Molybdenum substituting for silicon (Mo_Si) in 4H-carborundum (4H polytype, charge 0, spin 1, on the quasi-cubic site of Si, about C3v symmetry, nucleus: C with 3 Si at 1.87 Å and 1 Mo at 2.07 Å, 2.07 Å from the atom with the most spin) was studied in r²SCAN on HSE06 geometries (remark: in a test radical the isotropic part was over 25% off the all-electron value), where its ¹³C isotropic hyperfine parameter a_iso equals -9.93 MHz and its ¹³C anisotropic hyperfine parameter b (A∥ = a + 2b) equals -0.18 MHz.
Within DD-PBE0 on HSE06 geometries, a substitutional zinc impurity (Zn_C) in diamond (carbon) (charge 0, spin 1, about C2v symmetry, nucleus: C with 4 C at 1.53 to 1.55 Å, 2.34 Å from the atom with the most spin, mean of 6 alike) is found to have a ¹³C isotropic hyperfine parameter a_iso of 12.9 MHz, a ¹³C anisotropic hyperfine parameter b (A∥ = a + 2b) of 2.64 MHz and a local spin population from Voronoi analysis of 0.038 electrons.